Computed values

crystal; space group; theory; result
CuCe₂LaN₄; Cmcm, orthorhombic; r²SCAN shifted to the HSE06 gap; "n (E ∥ a, λ = 589 nm) 4.16; index of refraction for b-polarized light (589 nm) 4.00; n (E ∥ c, λ = 589 nm) 4.13"
TiKRbCl₆; P312, trigonal; r²SCAN+rVV10 shifted to the HSE06 gap; "ordinary refractive index at 589 nm 1.80; n (E ∥ c, λ = 589 nm) 1.82"
Ca2InSbO6; C2/m; r²SCAN shifted to the HSE06 gap; "index of refraction for b-polarized light (589 nm) 1.93; 589 nm index of refraction with vibration direction approximately normal to (100) 1.94; 589 nm refractive index for polarization 4° off the c-axis 1.96"
Cu₂Cs₂GeBr₆; C2/m, monoclinic; r²SCAN+rVV10 shifted to the HSE06 gap; "n (E ∥ c, λ = 589 nm) 2.36; index of refraction for b-polarized light (589 nm) 2.37; index of refraction for 589 nm light polarized perpendicular to the bc-plane 2.42"
CdTlKGeTe₄; I222, orthorhombic; r²SCAN+rVV10 shifted to the HSE06 gap; "n (E ∥ a, λ = 589 nm) 4.15; index of refraction for b-polarized light (589 nm) 3.54; n (E ∥ c, λ = 589 nm) 3.55"
MnCsIO₆; P312, trigonal; r²SCAN shifted to the HSE06 gap; "ordinary refractive index at 589 nm 1.98; n (E ∥ c, λ = 589 nm) 1.81"
MnCdMgF₆; P3̄1c, trigonal; r²SCAN+U shifted to the HSE06 gap; "ordinary refractive index at 589 nm 1.51; n (E ∥ c, λ = 589 nm) 1.48"
KBiP4O12; P21/c; r²SCAN shifted to the HSE06 gap with spin–orbit coupling; "refractive index at 589 nm for light polarized nearly perpendicular to the ab plane 1.70; index of refraction for b-polarized light (589 nm) 1.72; 589 nm refractive index along an indicatrix axis inclined at 10° to a 1.72"
AuSeO₄; P1̄, triclinic; r²SCAN+rVV10 shifted to the HSE06 gap; "589 nm refractive index along an indicatrix axis inclined at 39° to a 0.92; refractive index at 589 nm for light polarized at 48° to b 1.94; 589 nm refractive index for polarization 44° off the c-axis 2.20"
Mo₂CrInO₈; P3̄m1, trigonal; r²SCAN+U shifted to the HSE06 gap; "ordinary refractive index at 589 nm 2.19; n (E ∥ c, λ = 589 nm) 2.14"
PaCa₂Cs₃Te₆; C2/m, monoclinic; r²SCAN shifted to the HSE06 gap with spin–orbit coupling; "refractive index at 589 nm normal to the ab plane 2.53; n (E ∥ a, λ = 589 nm) 2.68; index of refraction for b-polarized light (589 nm) 2.68"
TlInSn2Br6; R3; r²SCAN+rVV10 shifted to the HSE06 gap; "ordinary refractive index at 589 nm 2.43; n (E ∥ c, λ = 589 nm) 2.40"